DFT results

DFT (PBEsol) run on Cd10SSeTe8 [C2/m] finished: energy of formation = -0.3 eV per atom